According to r2SCAN on HSE06 geometries, the (Va(O)–Va(O)) defect complex in theta-Al2O3 (charge -1, spin 1/2, on the O site with 3 Al at a mean 1.83 Å and the O site with 3 Al at a mean 1.79 Å, about C1 symmetry, nucleus: Al with 3 O at 1.80 to 1.91 Å, 2.97 Å from the atom with the most spin) has a quadrupole coupling eQVzz/h of ²⁷Al of -9.33 MHz and a net spin on the atom (in its Voronoi cell) of 0.119 electrons.
At the r2SCAN ΔSCF on r2SCAN+rVV10 geometries level, a C atom (in C4H10AlO; bonded to 3 H and C; one of 2 alike) of the adsorbed product of the step N-H* + AlMe2(OiPr) → N-AlMe(OiPr)* + CH4 on TiN(111), with a full layer of NH in the places of the next N (coverage 1.08 per nm²) (remark: its lab check passed, but had no case like this; an idealized termination; the product may have lower forms; the hole is probably overscreened in this small cell) shows a core-level C 1s binding energy (from the Fermi level, calibrated to one measured line) of 286.02 eV.
According to DD-PBE0 on HSE06 geometries, Mn on Zn's site in wurtzite ZnO (P63mc) (charge 0, spin 5/2, about C3v symmetry, nucleus: O with 3 Zn at 1.96 to 1.97 Å and 1 Mn at 2.04 Å, 2.04 Å from the atom with the most spin) has an isotropic ¹⁷O hyperfine coupling a of -6.65 MHz, an axial ¹⁷O hyperfine coupling b (A∥ = a + 2b) of -0.62 MHz, a quadrupole coupling eQVzz/h of ¹⁷O of 1.45 MHz and a net spin on the atom (in its Voronoi cell) of 0.076 electrons.
According to HSE06 on r2SCAN geometries, an In atom (bonded to 5 O at 2.04 to 2.20 Å) in amorphous indium gallium zinc oxide with an atomic ratio of In:Ga:Zn = 3:1:1 (no defects, quench #6) (remark: such values missed their lab check, which had only other elements; a learned potential made the glass) has a quadrupole coupling C_Q of ¹¹⁵In of 340 MHz.
At the HSE level, the (B(C)–Ge(Si)) defect complex in 4H-SiC (4H polytype, charge 0, spin 1/2, on the hexagonal site of Si and the quasi-cubic site of C, about C1 symmetry, nucleus: B with 3 Si at 1.91 to 1.98 Å and 1 Ge at 2.01 Å, part of the defect and with the most spin) shows a quadrupole coupling eQVzz/h of ¹¹B of 2.14 MHz, a field-gradient asymmetry η of 0.32, a net spin on the atom (in its Voronoi cell) of 0.310 electrons, a net s spin on the atom (in its PAW sphere) of 0.009 electrons and a net p spin on the atom (in its PAW sphere) of 0.178 electrons.
According to PBE0-D3(BJ)//ωB97X-D3(BJ), the gas-phase ion-pair formation e⁻ + BMe2(acac) → BMe2⁺ + acac⁻ + e⁻ (acac: acetylacetonato) (remark: not checked against measurements) has a thermochemical threshold energy at 0 K of 8.87 eV.
According to LC-ωPBE-D3(BJ)/SMD//B3LYP-D4, Si nitride Si-N bond cleavage by OH⁻ (Si(OH)3-NHSiH3 cluster, aqueous phase) (extra explicit waters: 6, etchant: 1 M, mechanism: associative, path: alternative to the lowest found) (remark: this method missed its lab check; ωB97M-V's Si-N barriers are far below those from measured etch rates) has a Gibbs energy barrier at 25 °C (largest rise from the reactants or any minimum reached first) of 62.5 kJ/mol.
At the r2SCAN+rVV10 level, an antiparallel bilayer of GaSe-type AlS in AbbA CbbC stacking (sites lettered from the bottom, anions in capitals) (remark: not checked against measurements) shows an energy relative to AbbA BaaB stacking of 3.80 meV per unit cell.
At the r2SCAN molecular dynamics level, the recoil ejection of SiBr from the surface of Br-modified H-Si(111) (originally one H on each top Si, 5.2 Br/nm² in place of H) (kick along the outward normal to the group SiBr as a whole, which has 3 Si-Si bonds to the surface and whose Si lies 2.23 Å below the highest atom, 1.15 nm² cell at 0 K, one trajectory after a recoil of 16.42 eV, the departing fragment being the kicked atoms with any ligands that hung on them, less any that have broken away) shows a force pulling the departing fragment back (at 9.63 fs) of 3.19 eV/Å, a force pulling the departing fragment back (at 19.78 fs) of 4.51 eV/Å, a force pulling the departing fragment back (at 30.3 fs) of 4.01 eV/Å, a force pulling the departing fragment back (at 41.35 fs) of 2.55 eV/Å, a force pulling the departing fragment back (at 54.94 fs) of 2.04 eV/Å and a force pulling the departing fragment back (at 67.28 fs) of 2.03 eV/Å.
At the r2SCAN+rVV10 level, the band of the bend of OH bonded to two Ir (mixed with the bend of CH bonded to two C and Ru; the higher in wavenumber of 2 such; one mode per cell) at the reacting site after the step RuCp2 → C10H9Ru* + H* (RuCp2 dissociates at a C-H bond of a ring) on Ir(111) + 1/4 ML O (fcc hollows, 2×2) (1.0 nm² surface cell) (remark: such values missed their lab check in r2SCAN+rVV10; the product may have lower forms) shows a harmonic wavenumber of 869 cm-1.
According to GGA-PBEsol, the band of the antisymmetric Si-O stretch of O bonded to Ga and Si (mixed with the Ga-O stretch of O bonded to Ga and Si; one mode per cell) at the reacting site after the step O-H* + O-SiH2(NEt2)* → (O)2SiH2* + HNEt2 (earlier: SiH2(NEt2)2 binds at O-H and loses NEt2 as HNEt2) on amorphous InGaZnO4 slab bearing 6.9 OH per square nanometer of surface (1.2 nm² surface cell) (remark: such values missed their lab check in r2SCAN+rVV10; one small patch, and a learned potential made the glass; the product may have lower forms) has a harmonic wavenumber of 948 cm-1.
According to ωB97M-V/C-PCM//B3LYP-D4, the aqueous Si-H bond oxidation of an edge Si(OH)-H on a Si₁₀ cluster model of H-terminated Si(100), by H2O2 (with HCl) (+3 explicit H2O, [etchant] = 1 mol/L, preassociated, alternative to the lowest path, single-step oxidation) (remark: this method missed its lab check; probably too high, as this functional overestimates saddles with a long O-O bond) has a Gibbs energy barrier at 25 °C (largest rise from the reactants or any minimum reached first) of 115.2 kJ/mol.
According to rev-vdW-DF2, the band of the Hf-N stretch of N bonded to two C and Hf (mixed with the N-C stretch of CH3 bonded to N; the lower in wavenumber of 2 such; one mode per cell) at the reacting site before the step O-H* + (O)2Hf(NEtMe)2* → (O)3Hf(NEtMe)* + HNEtMe (earlier: Hf(NEtMe)4 binds at O-H and loses NEtMe as HNEtMe, then the grafted group loses NEtMe as HNEtMe to another O-H) on amorphous SiO2 slab bearing 4.1 OH per square nanometer of surface (1.5 nm² surface cell) (remark: such values missed their lab check in r2SCAN+rVV10; one small patch, and a learned potential made the glass) has a harmonic wavenumber of 525 cm-1.
According to r2SCAN+rVV10, rhombohedral Sb2Te3 (R-3m, #166) (tetradymite structure, sheared along [1-100] on (0001), remaining stresses zero) has a shortest Sb-Te distance (among the unstrained crystal's neighbours, at the highest stress) of 3 Å and a longest Sb-Te distance (among the unstrained crystal's neighbours, at the highest stress) of 3.17 Å.
At the PBE0-D3(BJ)/SMD//B3LYP-D4 level, the aqueous cleavage of the Si-Ge bond of Si(OH)2-Ge on an edge of a ten-atom cage cut from silicon and capped with H, as on a (100) face, with Si elsewhere (a cluster model of SiGe) by OH⁻ (3 further explicit waters, etchant at 1 mol/L, associative path) (remark: this method missed its lab check) shows a Gibbs energy of the reactant complex relative to the separated reactants (25 °C) of -27.2 kJ/mol, a Gibbs energy of the first transition state relative to the separated reactants (Si-O forms, 25 °C) of 39.5 kJ/mol, a Gibbs energy of the first intermediate relative to the separated reactants (adduct, 25 °C) of -1.8 kJ/mol, a Gibbs energy of the second intermediate relative to the separated reactants (with the bond broken and a new group on the center, 25 °C) of -54.0 kJ/mol, a Gibbs energy of the third transition state relative to the separated reactants (H transfer, 25 °C) of -27.3 kJ/mol and a Gibbs energy of the product complex relative to the separated reactants (25 °C) of -78.4 kJ/mol.
At the r²SCAN level, the point defect Si(i) in cubic HfC (Fm-3m, #225) shows a Bader charge of Si of 2.43 e, a magnetic moment of Si of 0 μB, a relaxation volume of 17.2 Å³, a shortest Si-C distance of 1.89 Å and a shortest Si-Hf distance of 2.37 Å.
According to a collision-limit estimate on CCSD(T)//PBE0-D3(BJ), the gas-phase reaction Pt(CO)3(PF3) → Pt(CO)2(PF3) + CO (remark: not checked against measurements) has a log10 of an upper bound on the high-pressure rate constant in s⁻¹ (200 °C) of 12.0.
According to rev-vdW-DF2, the reaction AlI* + H* → Al* + HI* on Al-terminated D023-ZrAl3(110) (remark: this method puts whole depositions too far uphill) has a reaction energy (each species adsorbed separately) of 1.45 eV.
At the rev-vdW-DF2 level, *Si2H6 → *SiH3SiH2 + *H on Mo(321) predosed with iodine to 6.3 atoms nm⁻² (supercell area of 1.11 nm²) (remark: not checked against measurements; the layer rearranges into a higher form than its reference, and a lower one may exist; an adsorbate has partly split; an adsorbed state may be short-lived; it may split as it lands) shows a reaction energy (each species adsorbed separately) of -0.81 eV.
At the HSE06 on r2SCAN geometries level, the C vacancy at the 30° Shockley partial dislocation in cubic C (Fd-3m, #227) (Burgers vector 1/6⟨112⟩, line along ⟨110⟩, glide plane (111), core structure: glide set, with its core atoms paired along the line, one defect per 10.1 Å of line) (remark: not checked against measurements) shows a most stable charge state (at the core, Fermi level at mid-gap) of -1 e, a most stable charge state (in the bulk, Fermi level at mid-gap) of -1 e, a transition level above the bulk valence band (+1/0, at the core) of 0.75 eV, a transition level above the bulk valence band (0/-1, at the core) of 2.49 eV, a transition level above the bulk valence band (-1/-2, at the core) of 4.08 eV and a transition level above the bulk valence band (+2/+1, in the bulk) of 0.24 eV.
According to HSE, an O vacancy holding one H (charge 0; as H on metal; the missing O was bonded to 3 In; nearest metals In at 2.1 Å, In at 2.2 Å, In at 2.8 Å, In at 3.5 Å and Zn at 3.6 Å) in amorphous In-Zn oxide (In:Zn = 1:5) (remark: not checked against measurements; a learned potential made the glass; it may ionize in a larger cell) has an energy relative to the mean of the two neighbouring charge states (positive if this form is never stable) of 0.41 eV.
According to r2SCAN+rVV10//rev-vdW-DF2, the fragmentation of surface-bound Ni(CH2CHCH2)2 into Ni(CH2CHCH2) and CH2CHCH2 adsorbates on Si-terminated NiSi2(111) after preadsorption of 15.6 × 10¹⁴ Ni atoms/cm² (supercell area of 1.15 nm²) (remark: the same calculation in rev-vdW-DF2 missed its lab check on clean surfaces' barriers; an earlier saddle may be higher) has a reverse activation barrier from the separately adsorbed products of 0.20 eV and an energy of the transition state relative to the gas-phase reactant of -2.71 eV.
According to r2SCAN+rVV10 on r2SCAN geometries, a single Rh atom inserted into the a-Si:H network at 10 at.% H (ground-state site in each structural model, averaged over models) (remark: not checked against measurements; a learned potential made the glass; a charge between them is left out, as it didn't stay on the guest) has a transition level above valence band (+1/-1) of 0.54 eV.
At the r2SCAN on HSE06 geometries level, the (N(O)–Va(O)) defect complex in zircon (ZrSiO4) (charge +2, spin 1/2, about Cs symmetry, nucleus: Zr with 6 O at 2.01 to 2.22 Å and 1 N at 2.28 Å, 2.28 Å from the atom with the most spin) shows a quadrupole coupling eQVzz/h of ⁹¹Zr of -59.0 MHz and a net spin on the atom (in its Voronoi cell) of -0.016 electrons.